Simulation summary

GGA-PBEsol predicts that the (100) surface of Ta4Ga2C in Pbam (3.6 Å film) has a surface formation energy of 2.56 J/m². HSE06 predicts that a (11-20)-oriented Al1 Pt1 Y4 Zn2 surface in R-3m (12.4-Å-thick slab) (remark: doubtful: it includes the strain energy of another functional's geometry) has a surface formation energy of 1.12 J/m². HSE06 gives a (101)-oriented Mo4 Rh1 V5 surface in P4/mmm (8.9-Å-thick slab) (remark: doubtful: it includes the strain energy of another functional's geometry) a surface formation energy of 3.15 J/m². r²SCAN+D4 gives the (100) surface of FrCuO2 in Cmcm (13.7 Å film) a surface formation energy of 0.28 J/m². r²SCAN+D4 predicts that a (010)-oriented ordered Cd0.25Zn0.75S0.5Se0.5 surface in Cm (7.9-Å-thick slab) has a surface formation energy of 0.53 J/m². GGA-PBEsol predicts that a (110)-oriented Bi1 Ga1 Se3 surface in P2_1/m (13.9-Å-thick slab) has a surface formation energy of 0.25 J/m². HSE06 predicts that a (110)-oriented S1 Sc1 Se1 surface in C2/m (14.5-Å-thick slab) has a surface formation energy of 0.78 J/m². PET-OMat-S (machine-learned potential) predicts that a (010)-oriented Cu2 S1 Se3 Si1 Zn1 surface in Cm (7.7-Å-thick slab) has a surface formation energy of 0.42 J/m².